First-principles data

hcp silver (space group P6_3/mmc, hexagonal), (11-20) slab, 5.9 Å thick film by DFT-LDA (remark: doubtful: it includes the strain energy of another functional's geometry) -> surface energy 1.33 J/m2 [experiment: Ag (Fm-3m): mean surface energy 1.14 J/m² (crystal-vapour)]
MgHg2STe2 (space group P3m1, trigonal), (11-20) slab, 4.5 Å thick film by PET-OMAD-S (machine-learned potential) -> surface energy 0.17 J/m2
ordered Mg0.5Zn0.5O (space group P4/mmm, tetragonal), (110) slab, 8.6 Å thick film by DFT (PBEsol) (remark: doubtful: it includes the strain energy of another functional's geometry) -> surface energy 0.92 J/m2
SnPbSTe (space group R3m), (11-20) surface, 6.6 Å film by MACE-MPA-0 (machine-learned potential) -> surface energy 0.32 J/m2
W2MoSi6 (tungsten molybdenum silicide) (space group Fmmm, orthorhombic), (001) slab, 13.6 Å thick film by rev-vdW-DF2 (remark: doubtful: it includes the strain energy of another functional's geometry) -> surface energy 2.61 J/m2
GaAl2P3 (gallium aluminum phosphide) (space group I-4m2, tetragonal), (100) slab, 5.8 Å thick film by DFT (PBE) -> surface energy 0.90 J/m2
scandium oxide (space group R3m, rhombohedral), (11-20) slab, 5.1 Å thick film by PW91 (remark: doubtful: it includes the strain energy of another functional's geometry) -> surface energy 1.02 J/m2
PtPdSi2 (platinum palladium silicide) (space group Pmn2_1, orthorhombic), (010) slab, 5.5 Å thick film by DFT (PBEsol) -> surface energy 1.78 J/m2
ordered Hf0.5Zr0.5O2 (space group Pc, monoclinic), (010) slab, 5.0 Å thick film by DFT-LDA (remark: doubtful: it includes the strain energy of another functional's geometry) -> surface energy 2.01 J/m2
hcp lead (space group P6_3/mmc, hexagonal), (0001) slab, 17.5 Å thick film by DFT (PBEsol) -> surface energy 0.34 J/m2 [experiment: Pb (Fm-3m): mean surface energy 0.61 J/m²]
ramsdellite MnO2 (space group Pnma), (001) surface, 4.6 Å film by DFT (PBEsol) (remark: not the ground state) -> surface energy 0.72 J/m2
KHg2 intermetallic (space group Imma, orthorhombic), (100) slab, 10.2 Å thick film by BLYP (remark: doubtful: it includes the strain energy of another functional's geometry) -> surface energy 0.07 J/m2